β-Ga2O3 (space group #12), Ca_{Ga}–Va_{O} pair, charge +2, spin 1/2, on the Ga site with 4 O at a mean 1.84 Å and the O site with 3 Ga at a mean 1.91 Å, about C1 symmetry, nucleus: O with 2 Ga at 1.90 to 2.06 Å and 1 Ca at 2.34 Å, with the most spin / hybrid DFT (HSE06) / p-orbital spin population in the atom's PAW sphere 0.673 electrons
baddeleyite (ZrO2), Cr_{Zr} defect, charge -1, spin 3/2, about C1 symmetry, nucleus: O with 1 Cr at 1.93 Å and 2 Zr at 2.02 to 2.14 Å, 1.93 Å from the atom with the most spin / hybrid DFT (HSE06) / p-orbital spin population in the atom's PAW sphere -0.001 electrons
α-quartz GeO2 (space group P3121), Y on Ge's site, charge +1, spin 1, about C1 symmetry, nucleus: O with 1 Ge at 1.71 Å and 1 Y at 2.07 Å, 2.78 Å from the atom with the most spin / hybrid DFT (HSE06) (remark: a lower, rearranged state exists; the ground state is unsure) / p-orbital spin population in the atom's PAW sphere 0.031 electrons
baddeleyite-type HfO2, Si_{Hf}–Sn_{Hf} pair, charge -1, spin 1/2, about C1 symmetry, nucleus: O with 3 Hf at 2.16 to 2.21 Å, 1 Sn at 2.28 Å and 1 O at 2.48 Å, 2.28 Å from the atom with the most spin / hybrid DFT (HSE06) (remark: this charge is never the stable one) / p-orbital spin population in the atom's PAW sphere 0.087 electrons
hafnon (HfSiO4), Co_{Hf} defect, charge -3, spin 1, about C2v symmetry, nucleus: O with 1 Si at 1.60 Å, 1 Hf at 2.00 Å and 1 Co at 2.25 Å, 2.25 Å from the atom with the most spin, mean of 2 alike / hybrid DFT (HSE06) / p-orbital spin population in the atom's PAW sphere 0.009 electrons
alpha-quartz SiO2 (space group P3221), C on Si's site next to Zr on Si's site, charge +1, spin 1/2, about C1 symmetry, nucleus: O with 1 Si at 1.68 Å, with the most spin / hybrid DFT (HSE06) / p-orbital spin population in the atom's PAW sphere 0.714 electrons
theta-Al2O3, Va_{O}–Va_{O} pair, charge +1, spin 1/2, on the O site with 3 Al at a mean 1.83 Å and the O site with 3 Al at a mean 1.79 Å, about C1 symmetry, nucleus: O with 3 Al at 1.76 to 1.84 Å, 3.47 Å from the atom with the most spin / hybrid DFT (HSE06) (remark: this charge is never the stable one) / p-orbital spin population in the atom's PAW sphere 0.011 electrons